Calculated properties

Crystal	Space group	Case	Method	Remark	Result
MoO2Br2* → MoO2Br* + Br* on H-precovered, Si-terminated Mo3Si(110) (14.8 H/nm²)	-	1.35 nm² cell	RPBE//rev-vdW-DF2	the layer rearranges into a higher form than its reference, and a lower one may exist; the barrier may be too high, as the path starts above the reactants' lowest state	Ea from the adsorbed reactant 1.14 eV
α-Al2O3	-	La–Y defect pair (La_Al–Y_Al), charge 0	DFT (r2SCAN)	-	net atomic charge from Bader analysis for one Al atom 4.2 Å from the center of the defect 2.50 e
vacancy-compensated Gd-doped Pca2₁ HfO2, Gd on 6.25% of cation sites and vacancies on 1.56% of O sites	-	(111) film at +1% biaxial strain, one quasi-random Hf30Gd2O63 cell, lowest unconstrained path found for polarization reversal in 32 formula units	r2SCAN+rVV10	the saddle is unconfirmed; 4f levels left out	transition-state volume per cation 33.72 Å^3; computed bandgap (at the transition state) 4.43 eV
amorphous In-Ga-O with In:Ga = 1:2	-	O atom (bonded to 1 In and 2 Ga; 3.28 Å from the defect) at an O vacancy holding two H (charge 0; as two H on metals; the missing O was bonded to 3 Ga; nearest metals Ga at 1.9 Å, Ga at 2.3 Å, Ga at 2.7 Å, Ga at 3.0 Å and Ga at 3.3 Å)	DFT (r2SCAN)	not checked against measurements; a learned potential made the glass; includes a lasting rearrangement of the glass; with the core hole its sign may differ	ΔEB(O 1s, initial state) with respect to the pristine-film O average -0.47 eV; O 1s binding energy shift in the initial-state approximation, relative to the same atom without the defect -0.14 eV
H-terminated InN(0001)-(2×2) with N adatoms	-	reaction Al(CH3)3(g) + H* → Al(CH3)2* + CH4(g) (exchange with a surface group; the molecule's C atom bonds to the surface group's H atom, and the rest of the molecule stays on the surface) at a surface N adatom, 1.30 nm² cell	transition-state theory on r2SCAN+rVV10	not checked against measurements	log10(k/s⁻¹) from an intermediate at 400 °C 0.9; log10(k/s⁻¹) from an intermediate at 550 °C 3.1; log10(k/s⁻¹) from an intermediate at 700 °C 4.7
Au adatom on Pt(100)	-	-	transition-state theory on PBEsol with r2SCAN+rVV10's prefactor	the same calculation in r2SCAN+rVV10 missed its lab check on barriers; the prefactor is assumed, and may be tenfold off	per-path rate constant for adatom exchange with a surface atom at 25 °C 0.72 s⁻¹; per-path rate constant for adatom exchange with a surface atom at 100 °C 230 s⁻¹; per-path rate constant for adatom exchange with a surface atom at 250 °C 160000 s⁻¹; per-path rate constant for adatom exchange with a surface atom at 400 °C 6.1e+06 s⁻¹
surface reaction SiClN(CH3)2_ads → N(CH3)2_ads + SiCl_ads at the Co/Si-terminated (110) surface of CoSi2	-	-	r2SCAN+rVV10//rev-vdW-DF2	not checked against measurements	reaction energy with each species adsorbed separately -0.84 eV
the reaction CH3CH2OH* → CH2CH2OH* + H* on Ir(111) precovered with 1.9 (EtCp) per nm²	-	1.61 nm² cell	harmonic transition-state theory on optB88-vdW//rev-vdW-DF2	the same calculation in rev-vdW-DF2 missed its lab check on clean surfaces' barriers; any barrier to entering the layer is left out	log10 of the reactive sticking coefficient at 300 °C, neglecting site blocking by the layer -5.8
rhombohedral perovskite AlLaO3	-	Si–vacancy defect pair (Si_Al–V_La), charge -2, atom: O with 1 Si at 1.79 Å, 1 Al at 1.96 Å and 3 La at 2.52 to 2.75 Å, 1.8 Å from the defect	HSE06 ΔSCF on r2SCAN geometries	such values missed their lab check	O 1s core-electron binding energy shift (ΔCEBE) relative to the pristine lattice 0.05 eV
Ni3Si	Pm-3m	Ti migration by the vacancy mechanism, on Ni's site, paired with a vacancy of Ni	DFT (r2SCAN)	-	Bader charge of Ti in the lowest-energy configuration 1.42 e; magnetic moment of the titanium atom in the minimum-energy configuration 0 μB; relaxation volume in the lowest-energy state 2.9 Å^3; nearest titanium-nickel separation in the lowest-energy state 2.37 Å; nearest titanium-silicon separation in the lowest-energy state 2.56 Å
a Si dangling bond (backed by three N) with As in place of the Si near the interface of SiO2 on Si3N4	-	6.8 Å into the amorphous Si3N4 from interface 1	hybrid DFT (HSE06)	one site in one model; this method missed its lab check	isotropic hyperfine coupling constant A_iso of the 75As nucleus with the most spin density, charge state -1 27.4 MHz
amorphous InGaZnO4 (cooled at 270 K/ps)	-	In atom (bonded to 5 O; to 6 O without the defect; 2.29 Å from the defect) at an O vacancy with one H 2.3 Å away (charge -1; as H on metal; the missing O was bonded to 2 In and 2 Zn; the metals nearest to the vacant site are Zn at 1.6 Å, In at 1.8 Å, Zn at 1.9 Å, In at 2.3 Å and Ga at 3.4 Å)	DFT (r2SCAN)	not checked against measurements; a learned potential made the glass; it may ionize in a larger cell; metals trap two of the electrons, and in HSE06 such forms are almost never as stable as charge +1; without the cell's charged background, about 0.2 eV higher per unit of positive charge; with the core hole its sign may differ	ΔEB(In 1s, initial state) with respect to the pristine-film In average 0.07 eV; In 1s binding energy shift in the initial-state approximation, relative to the same atom without the defect 0.31 eV